| Crystal | Space group | System | Method | Remark | Electron affinity (EA) [eV] |
|---|---|---|---|---|---|
| C3NH5Br | - | sheet | GAM | - | 3.02 |
| Cs2AgAuTe2(11-20) surface | P-6m2, No. 187 | 7.1 Å slab | TASK | - | 1.39 |
| InGa2As2Sb | Imm2 | (100) surface, 8.4 Å film | DFT-LDA | - | 3.90 |
| YHSe2 | - | neutral yttrium vacancy (V(Y)) in a sheet, periodic cell with 32 atoms | TASK | doubtful | 5.09 |